DFT results

1. ScNaSe₂ in P2₁/m, #11: DFT (r2SCAN) relative mass loss Δm/m0 for the first Se removal step 17.5 %
2. Pb₂KO₄ in P2/m, #10: DFT (r2SCAN) V/N 19 Å3/atom
3. LaOBr in P4/nmm: DFT (PBE) ρ_calc 5.27 g/cm3, decomposition energy (negative if stable) -128 meV per atom, crystal binding energy relative to isolated atoms 5.90 eV per atom [experiment: density 6.11 g/cm³ (PbFCl type, X-ray density from lattice constants, X-ray diffraction)]
4. GaMnLa₂O₆ in P2₁/c, #14: DFT (PBE) site magnetic moment (max.) 3.12 Bohr magnetons, Js 0.00 T, energetic preference for ferromagnetism over the lowest-lying alternative ordering -7 meV per magnetic atom
5. Pt₂MoW in Pmm2, #25: DFT (r2SCAN) ρ_calc 18.31 g/cm3, decomposition energy (negative if stable) 6 meV per atom, crystal binding energy relative to isolated atoms 6.54 eV per atom, density of states at the Fermi level 0.65 per eV per atom
6. Os₂W₂Ta₅ in C2/m, #12: DFT (PBE) formation energy per atom -0.2 eV per atom
7. AlGa₂InSb₄ in I4̄, #82: DFT (r2SCAN) ρ_calc 5.24 g/cm3, decomposition energy (negative if stable) 8 meV per atom, crystal binding energy relative to isolated atoms 2.97 eV per atom
8. AuCa₂N in Cmcm, #63: r2SCAN+rVV10 formation energy per atom -0.9 eV per atom
9. In₃BaLiN₄ in Cm, #8: r2SCANh theoretical minimum direct band gap 1.45 eV, ρ_calc 6.52 g/cm3
10. LuRb₃Br₆ in R3̄c, #167: hybrid DFT (HSE06) theoretical minimum direct band gap 5.91 eV
11. GaGe2Br7 in P-1, gap: HSE06, wavelength: 589, thickness: 500: r2SCAN+D4 with independent particles and HSE06's gap, where absorption reaches 1 per μm (remark: by direct transitions alone, 0.17 eV above the indirect gap) E(α = 1 μm⁻¹) 3.92 eV
12. V₃O₆P in P1̄, #2: r2SCAN+rVV10 formation energy per atom -2.5 eV per atom
13. Sn₄SrK₂ in Cmc2₁, #36: DFT (r2SCAN) magnetic moment per atom 0.0 Bohr magnetons per atom
14. Fe3Co2RhSi2 in P-4m2: DFT (r2SCAN) theoretical band gap 0.0 eV
15. LaSc(BO3)2 in R-3c: DFT (r2SCAN) optical permittivity ε_opt 3.47, lowest optical phonon frequency at Γ 60 cm^-1, highest phonon frequency at Γ with the non-analytical term correction 1374 cm^-1
16. CrAg₂Cs₃Te₃ in P4/nmm, #129: DFT (r2SCAN) ρ_calc 5.45 g/cm3, decomposition energy (negative if stable) 83 meV per atom, crystal binding energy relative to isolated atoms 2.71 eV per atom
17. AlInSiSe₄ in I4̄, #82: DFT (r2SCAN) ρ_calc 4.00 g/cm3, decomposition energy (negative if stable) 60 meV per atom, crystal binding energy relative to isolated atoms 3.65 eV per atom
18. MoMgRa₂O₆ in P3̄m1, #164: r2SCAN+rVV10 V/N 15 Å3/atom
19. SrCa2Hf3N6 in C2/m: DFT (r2SCAN) magnetic moment per atom 0.0 Bohr magnetons per atom
20. Co₂KF₆ in P312, #149: r2SCAN+U formation energy per atom -2.4 eV per atom
21. CaIr in Pm-3m: DFT (r2SCAN) ρ_calc 9.95 g/cm3, crystal binding energy relative to isolated atoms 4.67 eV per atom, density of states at the Fermi level 0.47 per eV per atom
22. FeNaSe₂ in Pna2₁, #33: r2SCAN, at 0 K, by one route spontaneous polarization Ps 46.3 μC cm⁻²
23. AcCsI₄ in P2/c, #13: DFT (PBE) V/N 61 Å3/atom
24. CsRbCl2 in R-3m: DD-r2SCANH with spin-orbit coupling Eg^dir − Eg (DD-r2SCANH) 0.00 eV
25. KFeF3 in Pm-3m: DFT (r2SCAN) formation energy per atom -2.7 eV per atom
26. NaTl₃Se₂O₆ in P3̄m1, #164: r2SCAN+rVV10 theoretical minimum direct band gap 3.49 eV
27. Zr₂CdN₂Cl₄ in P6₃mc, #186: r2SCAN+rVV10 V/N 19 Å3/atom
28. Mn₂Ca₂AsCl₅ in P3̄m1, #164: r2SCAN+U+rVV10 V/N 26 Å3/atom
29. Al₃LiSb₂Te₂ in P4̄m2, #115: r2SCAN+rVV10 V/N 29 Å3/atom
30. InBiBr₄ in I4₁/a, #88: optB86b-vdW V/N 36 Å3/atom
31. MoCs₂O₄ in Fddd, #70: hybrid DFT (HSE06) theoretical minimum direct band gap 6.16 eV, ρ_calc 3.96 g/cm3, decomposition energy (negative if stable) -179 meV per atom [experiment: MoCs2O4 (orthorhombic, Pnma): density 4.38 g/cm³ (298 K)]
32. Pb₆GdLi₂ in F4̄3m, #216: DFT (r2SCAN) site magnetic moment (max.) 7.28 Bohr magnetons, Js 0.00 T, abs(P(EF)) 0.0 %, energetic preference for ferromagnetism over the lowest-lying alternative ordering -29 meV per magnetic atom